Calculated properties

| Crystal | Case | Functional | Remark | Absolute electrostatic potential energy difference between the vacuum regions on either side of the slab [eV] |
|---|---|---|---|---|
| free-standing (010) slab of polar orthorhombic (Pca21) HfO2 with 6 cation layers | polar axis c, with 2 HF taken up on each face per 26 Å² cell | LDA on r2SCAN+rVV10 geometries | not checked against measurements; sensitive to the arrangement of H | 0.00 |
| free-standing (112) slab of tetragonal (P42/nmc) ZrO2 with 8 cation layers | indexed on a 3.6 × 3.6 × 5.2 Å cell, with 1 HF taken up on each face per 37 Å² cell | PBEsol on r2SCAN+rVV10 geometries | not checked against measurements; it may have no barrier to the lower form; sensitive to the arrangement of H; only metastable | 0.00 |
| free-standing (112) slab of tetragonal (P42/nmc) Hf0.5Zr0.5O2 with 8 cation layers | indexed on a 3.6 × 3.6 × 5.2 Å cell, Hf and Zr in alternate planes, with 3 NH3 taken up on each face per 37 Å² cell | r2SCAN+rVV10 | not checked against measurements; it may have no barrier to the lower form; some molecules are loosely bound and turn easily; sensitive to the arrangement of H; only metastable | 0.02 |